r2SCAN+rVV10 gives Cs₂HfSe₃ in Cmcm a net magnetic moment of 0.00 μB per atom.

r2SCAN+rVV10 gives K₂PbTe₂ in C2/c a net magnetic moment of 0.00 μB per atom.

HSE06 gives half-Heusler titanium nickel tin in F-43m a net magnetic moment of 0.00 μB per atom.

r2SCAN gives molybdenum monoboride (MoB) in Pmma a net magnetic moment of 0.00 μB per atom.

r2SCAN+rVV10 gives IrPS in P2₁3 a net magnetic moment of 0.00 μB per atom.

r2SCAN+rVV10 predicts that Sr₃Al₂P₄ in C2/c has a net magnetic moment of 0.00 μB per atom.

r2SCAN+rVV10 predicts that AgTh₄Se₃ in I4/mmm has a net magnetic moment of 0.00 μB per atom.

r2SCAN+U predicts that ZnNi₂O₄ in I4₁/a has a net magnetic moment of 0.29 μB per atom.

HSE06 gives double perovskite Sr₂CoTeO₆ a net magnetic moment of 0.00 μB per atom.

r2SCAN predicts that Fe₃Co₇ in C2/m has a net magnetic moment of 2.20 μB per atom.

r2SCAN gives SrAg₆Sn₂ in P4/mmm a net magnetic moment of 0.00 μB per atom.

r2SCAN gives K₂CdSnTe₄ in I-42m a net magnetic moment of 0.00 μB per atom.